When a tin dopant on a titanium site (Sn_Ti) (site 2 of 2) in ordered Zr0.5Ti0.5N [Cmmm, no. 65] (25% Sn) is calculated with LDA, the near-Fermi-level density of states (DOS, window half-width ≈ 0.4 eV) is 0.312 states/eV per atom.

We ran PBE on the (11-20) surface of Co2PtNi2 [R3m] (5.1 Å film) and found that its near-Fermi-level density of states (DOS, window half-width ≈ 0.2 eV) is 1.333 states/eV per atom, its spin polarisation in the vicinity of the Fermi level is -79.51 % and its largest atomic spin magnetic moment is 1.953 μ_B.

When the (10-10) surface of AlVC2 [P63mc] (8.6 Å film) is calculated with LDA (remark: doubtful: the gap is so narrow that the bands may be crossed or inverted), the calculated minimum direct band gap is 0.141 eV.

When a phosphorus dopant on a germanium site (P_Ge) in WGe [P2_13, no. 198] (6.25% P) is calculated with r2SCAN, the near-Fermi-level density of states (DOS, window half-width ≈ 0.4 eV) is 0.558 states/eV per atom.